We ran r²SCAN+rVV10 on FrCuO (Cmcm) and found that its principal EFG component V_zz at the Fr site is -26.3 ×10²¹ V/m², its η_Q(Fr) is 0.02, its principal EFG component V_zz at the Cu site is -9.23 ×10²¹ V/m², its η_Q(Cu) is 0.09, its Cu quadrupolar coupling magnitude is 49.1 MHz and its frequency of the uppermost Cu NQR line is 24.6 MHz.
When LaGaGe (Cc) is calculated with r²SCAN, the principal EFG component V_zz at the La site is -2.18 ×10²¹ V/m², the η_Q(La) is 0.99, the La quadrupolar coupling magnitude is 10.9 MHz, the frequency of the uppermost La NQR line is 2.08 MHz, the principal EFG component V_zz at the Ga site is -4.21 ×10²¹ V/m² and the η_Q(Ga) is 0.50.
We ran r²SCAN+rVV10 on Rb2Pu2TiS6 (C2/m) and found that its principal EFG component V_zz at the Rb site is -6.01 ×10²¹ V/m², its η_Q(Rb) is 0.20, its Rb quadrupolar coupling magnitude is 19.4 MHz, its frequency of the uppermost Rb NQR line is 9.76 MHz, its principal EFG component V_zz at the Ti site is 0.96 ×10²¹ V/m² and its η_Q(Ti) is 0.69.
When HI3O8 (P2_1/c) is calculated with r²SCAN+rVV10, the principal EFG component V_zz at the H site is 2.85 ×10²¹ V/m², the η_Q(H) is 0.12, the H quadrupolar coupling magnitude is 0.197 MHz and the frequency of the uppermost H NQR line is 0.154 MHz.
We ran r²SCAN+rVV10 on Y2OTe2 (Ibam) and found that its principal EFG component V_zz at the Te site is 3.57 ×10²¹ V/m² and its η_Q(Te) is 0.01.
We ran r²SCAN+rVV10 on K6Po2O (P-3m1) and found that its principal EFG component V_zz at the K site is -3.65 ×10²¹ V/m², its η_Q(K) is 0.47, its K quadrupolar coupling magnitude is 5.32 MHz, its frequency of the uppermost K NQR line is 2.76 MHz, its principal EFG component V_zz at the Po site is -2.45 ×10²¹ V/m² and its η_Q(Po) is 0.00.
We ran r²SCAN on La2ZnSi (Imm2) and found that its principal EFG component V_zz at the Zn site is -1.03 ×10²¹ V/m², its η_Q(Zn) is 0.37, its Zn quadrupolar coupling magnitude is 3.05 MHz, its frequency of the uppermost Zn NQR line is 0.891 MHz, its principal EFG component V_zz at the Si site is -2.23 ×10²¹ V/m² and its η_Q(Si) is 0.82.
We ran r²SCAN+rVV10 on Rb3La2YTe6 (C2/m) and found that its principal EFG component V_zz at the La site is 2.10 ×10²¹ V/m², its η_Q(La) is 0.03, its La quadrupolar coupling magnitude is 10.5 MHz, its frequency of the uppermost La NQR line is 2.24 MHz, its principal EFG component V_zz at the Y site is 0.141 ×10²¹ V/m² and its η_Q(Y) is 0.65.
When In6GeBr8 (R-3) is calculated with r²SCAN+rVV10, the principal EFG component V_zz at the In site is -3.59 ×10²¹ V/m², the η_Q(In) is 0.56, the In quadrupolar coupling magnitude is 66.9 MHz, the frequency of the uppermost In NQR line is 10.9 MHz, the principal EFG component V_zz at the Ge site is 0.84 ×10²¹ V/m² and the η_Q(Ge) is 0.00.
When Sc2Rh3Zn2 (C2/m) is calculated with r²SCAN, the principal EFG component V_zz at the Sc site is 1.84 ×10²¹ V/m², the η_Q(Sc) is 0.73, the Sc quadrupolar coupling magnitude is 9.79 MHz, the frequency of the uppermost Sc NQR line is 1.98 MHz, the principal EFG component V_zz at the Zn site is -4.50 ×10²¹ V/m² and the η_Q(Zn) is 0.81.
When Ca3Zn9Ge2 (Immm) is calculated with r²SCAN, the principal EFG component V_zz at the Ge site is 5.81 ×10²¹ V/m², the η_Q(Ge) is 0.04, the Ge quadrupolar coupling magnitude is 27.5 MHz and the frequency of the uppermost Ge NQR line is 4.59 MHz.
We ran r²SCAN on wurtzstannite Cu2ZnSnS4 and found that its principal EFG component V_zz at the Cu site is -1.42 ×10²¹ V/m², its η_Q(Cu) is 0.55, its Cu quadrupolar coupling magnitude is 7.58 MHz, its frequency of the uppermost Cu NQR line is 3.97 MHz, its principal EFG component V_zz at the Zn site is 0.34 ×10²¹ V/m² and its η_Q(Zn) is 0.17.
When Hf6CN5 (C2/m) is calculated with r²SCAN, the principal EFG component V_zz at the C site is -0.08 ×10²¹ V/m² and the η_Q(C) is 0.19.
We ran r²SCAN on BaMo3Se3 (P6_3/m) and found that its principal EFG component V_zz at the Ba site is 2.40 ×10²¹ V/m², its η_Q(Ba) is 0.00, its Ba quadrupolar coupling magnitude is 13.7 MHz, its frequency of the uppermost Ba NQR line is 6.86 MHz, its principal EFG component V_zz at the Mo site is -6.81 ×10²¹ V/m² and its η_Q(Mo) is 0.90.
When CsRb2TaPo4 (I-42m) is calculated with r²SCAN+rVV10, the principal EFG component V_zz at the Po site is 9.69 ×10²¹ V/m² and the η_Q(Po) is 0.03.
We ran r²SCAN on Mn2Ni3Ga (P-3m1) and found that its principal EFG component V_zz at the Mn site is -0.05 ×10²¹ V/m², its η_Q(Mn) is 0.00, its Mn quadrupolar coupling magnitude is 0.383 MHz, its frequency of the uppermost Mn NQR line is 0.115 MHz, its principal EFG component V_zz at the Ga site is 0.78 ×10²¹ V/m² and its η_Q(Ga) is 0.00.
When Y5ZrRh6 (Immm) is calculated with r²SCAN, the principal EFG component V_zz at the Zr site is 0.49 ×10²¹ V/m², the η_Q(Zr) is 0.36, the Zr quadrupolar coupling magnitude is 2.10 MHz and the frequency of the uppermost Zr NQR line is 0.614 MHz.
When Sr6Ag2O (P2_1/c) is calculated with r²SCAN, the principal EFG component V_zz at the Ag site is 3.42 ×10²¹ V/m², the η_Q(Ag) is 0.25, the principal EFG component V_zz at the O site is -1.23 ×10²¹ V/m², the η_Q(O) is 0.96, the O quadrupolar coupling magnitude is 0.763 MHz and the frequency of the uppermost O NQR line is 0.203 MHz.
We ran r²SCAN on V5AlC2 (Immm) and found that its principal EFG component V_zz at the Al site is 2.32 ×10²¹ V/m², its η_Q(Al) is 0.07, its Al quadrupolar coupling magnitude is 8.22 MHz, its frequency of the uppermost Al NQR line is 2.46 MHz, its principal EFG component V_zz at the C site is -0.10 ×10²¹ V/m² and its η_Q(C) is 0.72.
We ran r²SCAN+rVV10 on C2H6BF4N5 (P-1) and found that its principal EFG component V_zz at the B site is -0.09 ×10²¹ V/m², its η_Q(B) is 0.82, its B quadrupolar coupling magnitude is 0.089 MHz and its frequency of the uppermost B NQR line is 0.049 MHz.
We ran r²SCAN on BaCaAl4 (P-3m1) and found that its principal EFG component V_zz at the Ba site is -1.69 ×10²¹ V/m², its η_Q(Ba) is 0.00, its Ba quadrupolar coupling magnitude is 9.65 MHz, its frequency of the uppermost Ba NQR line is 4.82 MHz, its principal EFG component V_zz at the Ca site is 0.44 ×10²¹ V/m² and its η_Q(Ca) is 0.00.
We ran r²SCAN on BaHfGeO5 (C2/c) and found that its principal EFG component V_zz at the Ba site is 18.0 ×10²¹ V/m², its η_Q(Ba) is 0.63, its Ba quadrupolar coupling magnitude is 103 MHz, its frequency of the uppermost Ba NQR line is 54.7 MHz, its principal EFG component V_zz at the Hf site is -43.2 ×10²¹ V/m² and its η_Q(Hf) is 0.49.
When YCo2NiB (P4/mmm) is calculated with r²SCAN, the principal EFG component V_zz at the Y site is 1.93 ×10²¹ V/m², the η_Q(Y) is 0.29, the principal EFG component V_zz at the Co site is -2.07 ×10²¹ V/m², the η_Q(Co) is 0.96, the Co quadrupolar coupling magnitude is 21.0 MHz and the frequency of the uppermost Co NQR line is 4.05 MHz.
We ran r²SCAN on Sr2Ir2Si2B (C2/m) and found that its principal EFG component V_zz at the Sr site is 2.44 ×10²¹ V/m², its η_Q(Sr) is 0.57, its Sr quadrupolar coupling magnitude is 18.0 MHz, its frequency of the uppermost Sr NQR line is 2.92 MHz, its principal EFG component V_zz at the Si site is 4.13 ×10²¹ V/m² and its η_Q(Si) is 0.53.